tetragonal Al4CuNiNa2Si2 (No. 139) by r2SCAN meta-GGA => shear modulus 40 GPa, Young's modulus 97 GPa
tetragonal Ta2LaNaO7 (No. 91) by r2SCAN meta-GGA => shear modulus 100 GPa, Young's modulus 248 GPa
rhombohedral TiFe8O14 (No. 146) by r²SCAN+U => shear modulus 86 GPa, Young's modulus 225 GPa
tetragonal Pt5Ir3P3 (No. 109) by r2SCAN meta-GGA => shear modulus 71 GPa, Young's modulus 196 GPa
tetragonal ZnNa2GeTe4 (No. 82) by r2SCAN meta-GGA => shear modulus 5 GPa, Young's modulus 15 GPa
triclinic NiCaP2O7 (No. 2) by r²SCAN+U => shear modulus 48 GPa, Young's modulus 122 GPa
tetragonal Ga4ZnCdSe4S4 (No. 111) by r2SCAN meta-GGA => shear modulus 25 GPa, Young's modulus 63 GPa
Na2MgSiSe4 (C2) by r2SCAN meta-GGA => shear modulus 11 GPa, Young's modulus 29 GPa
CaTa2O6 (P-31m) by r2SCAN meta-GGA => shear modulus 55 GPa, Young's modulus 143 GPa
monoclinic Al2Mn (No. 15) by r2SCAN meta-GGA => shear modulus 73 GPa, Young's modulus 174 GPa
tetragonal CdHg2MgGe2Si2P8 (No. 81) by r2SCAN meta-GGA => shear modulus 40 GPa, Young's modulus 104 GPa
rhombohedral InLa4K3Se8 (No. 166) by r²SCAN+rVV10 => shear modulus 22 GPa, Young's modulus 54 GPa